{"compound": "trigonal In4NP3 (11-20)", "space_group": "P3m1, #156", "system": "8.0 Å thick layer", "method": "BEEF-vdW", "computed E_g [eV]": 0.91}
{"compound": "tetragonal Au2PdSn (100)", "space_group": "I-4m2, #119", "system": "6.1 Å thick layer", "method": "r²SCAN", "E_vac − E_F [eV]": 4.75}
{"compound": "tetragonal magnesium boronitride (Mg3BN3)", "space_group": "P4/mmm, #123", "system": "In_Mg (4-fold site), sublattice concentration 1/24", "method": "optB86b-vdW", "remark": "doubtful: it includes the strain energy of another functional's geometry", "substitution energy E_sub [eV]": 2.61}
{"compound": "K2PtCl6-type potassium hexahydridosilicate", "system": "Cl_H, sublattice concentration 1/24", "method": "r²SCAN", "unit-cell parameter a [Å]": 7.913, "avg. dopant–NN distance [Å]": 2.485, "change in average atomic volume [%]": 6.595}